DFT results

W on Si's site in diamond cubic Si (Fd-3m) was studied in DD-RSH-CAM, where its distance from the W atom to its nearest neighbour, Si (charge 0) equals 2.42 Å, its displacement of the W atom from the lattice site (charge 0) equals 0.12 Å, its distance from the W atom to its nearest neighbour, Si (charge -1) equals 2.39 Å and its displacement of the W atom from the lattice site (charge -1) equals 0.06 Å.